formula	space group	system	theory	remark	result	measured
FeCo2 intermetallic	C2/m	(110)-oriented surface, 3.4 Å thick layer	HSE06 hybrid DFT	-	theoretical band gap 0.00 eV	-
Zr4Zn6AlSn5 intermetallic	Fmmm	-	OFR2	doubtful: it includes the strain energy of another functional's geometry	energy of mixing from Zr2Zn3Al3 and Zr2Zn3Sn3 in the Pmmm structure -3.613 meV/atom	-
Pd2AuSn intermetallic	P4/mmm	neutral Pd monovacancy (VPd) (next to 4 Au, 4 Pd and 4 Sn), 32-site supercell	r2SCAN meta-GGA	-	mean outward shift of the defect site's first shell of neighbours -0.036 Å; largest shift of a host atom 0.069 Å	-
barium palladium germanide Ba3Pd2Ge4	C2/m	(110)-oriented surface, 11.9 Å thick layer	HSE06 hybrid DFT	-	theoretical band gap 0.00 eV	-
Fe3GaSn2 intermetallic	P6/mmm	neutral Ga monovacancy (VGa), supercell size: 36 atoms, reference: pure elements	DFT (PBEsol)	doubtful	formation energy 3.50 eV	-
tantalum nickel phosphide TaNi2P2	P-3m1	-	PET-OMat-S (machine-learned potential)	-	formation energy -0.60 eV/atom	-
calcium ruthenium copper silicide CaRuCuSi2	-	slab model of the (100) surface, thickness ≈ 8 Å, Mg substituted for the outermost Ca	HSE06 hybrid DFT	-	work function 4.45 eV	-
SrAlInGe2O8	P3	-	MACE-MPA-0 (machine-learned potential)	-	volume 16.3 Å³/atom	-
BaIn3Bi intermetallic	-	slab model of the (100) surface, thickness ≈ 7 Å, Ga substituted for the outermost In	DFT (PBEsol)	-	theoretical band gap 0.00 eV	-
Co2NiAg intermetallic	P4mm	-	AM05	-	net magnetic moment 0.93 μB/atom	-
Cr	Im-3m	-	AM05	-	density of states within about 0.4 eV of the Fermi level 0.785 states/eV per atom	-
In3Ga2Te3Se2	I4/mmm	(100) surface, 4.2 Å film	HSE06 hybrid DFT	doubtful	density of states within about 0.2 eV of the Fermi level 0.231 states/eV per atom	-
Ag2AlBSe4	I-4	-	MACE-MPA-0 (machine-learned potential)	-	formation energy -0.33 eV/atom	-
CrMnAl2	P4mm	(110) surface, 10.2 Å film	HSEsol	-	theoretical band gap 0.00 eV	-
In4HgSeTe2	P2/m	neutral Se monovacancy (VSe), supercell size: 32 atoms, reference: pure elements	r2SCAN meta-GGA	-	formation energy 1.56 eV	-
La2PtPd2 intermetallic	Immm	-	DFT (PBEsol)	-	density of states within about 0.2 eV of the Fermi level 0.560 states/eV per atom; shear modulus (Hill average) 25.58 GPa; Young's modulus (Hill average) 70.58 GPa; Poisson's ratio (Hill average) 0.380; longitudinal speed of sound in a polycrystal 3.577 km/s; transverse speed of sound in a polycrystal 1.575 km/s	-
antiperovskite Y3AlC	-	Hg substitutional on Al (HgAl), substituted fraction x = 1/8	r2SCAN+D3(BJ)	doubtful	net spin moment of the cell 0.481 μB; largest spin moment on one atom 0.105 μB	-
Ba2MoO4	I4/mmm	(001) surface, 20.2 Å film	HSE06 hybrid DFT	doubtful: the cell, or its vacuum, may be too small for this result	work function 0.93 eV	-
LaAuCu2 intermetallic	-	slab model of the (11-20) surface, slab thickness of about 9 Å, indexed in the ordered cell, Au atoms nearest the surface replaced with Pt	DFT (PBEsol)	-	mean distance to the nearest neighbour 2.588 Å; height between the outermost atoms 6.345 Å; distance from a replaced site to the nearest atom of the rest of the film 2.501 Å	-
MgZrN2	I41/amd	(101) surface, 8.0 Å film	HISS	-	ionization energy 5.31 eV	-
SrAg2GaSn intermetallic	Imm2	neutral Sr monovacancy (VSr), supercell size: 25 atoms, reference: pure elements	DFT (PBEsol)	-	formation energy 3.15 eV	-
Ti3Co5Al2	P4/mmm	(110) surface, 6.2 Å film	DFT (PBEsol)	-	density of states within about 0.2 eV of the Fermi level 0.622 states/eV per atom; largest spin moment on one atom 0.000 μB	-
Y5ScGa2O2	Amm2	-	r2SCAN meta-GGA	-	formation energy -1.60 eV/atom	-
EuCuGa3 intermetallic	I4mm	(100)-oriented surface, 4.2 Å thick layer	r2SCAN meta-GGA	not the ground state	net magnetic moment 1.49 μB/atom	-
Ti2Ir9Co intermetallic	P4/mmm	-	r2SCAN meta-GGA	not the ground state	density of states within about 0.4 eV of the Fermi level 0.749 states/eV per atom; spin polarisation near the Fermi level 2.24 %; largest spin moment on one atom 2.025 μB	-
VCr5Pd2 intermetallic	P-4m2	-	SevenNet-0 (machine-learned potential)	-	formation energy 0.06 eV/atom	-
vanadium tungsten silicide VW2Si6	I4/mmm	(110)-oriented surface, 6.7 Å thick layer	vdW-DF3-opt1	doubtful: it includes the strain energy of another functional's geometry	surface energy 2.49 J/m2	-
Ir3Rh intermetallic	Pm-3m	(111)-oriented surface, 8.8 Å thick layer	HSE06 hybrid DFT	doubtful: it includes the strain energy of another functional's geometry	surface energy 2.62 J/m2	-
ZnSnAsSb	Cc	(010) surface, 8.6 Å film	r2SCAN meta-GGA	-	electron affinity 4.40 eV	-
Zn2SiO4	I-42m	(100)-oriented surface, 11.8 Å thick layer	DFT-LDA	-	theoretical band gap 2.27 eV	bulk Zn2SiO4 (willemite, R-3): band gap = 5.4 eV
cadmium mercury zinc telluride Cd3HgZn2Te6	P1	neutral Te monovacancy (VTe) (site 6 of 6), supercell size: 36 atoms, reference: pure elements	DFT (PBEsol)	-	formation energy 1.72 eV	-
TiAg2Al	P4/mmm	(110) surface, 8.4 Å film	PBEsol+DMFT	-	largest lasting moment of a d shell in the paramagnet 1.239 μB; largest instantaneous moment of a d shell 1.984 μB; mass enhancement of the quasiparticles 1.896	-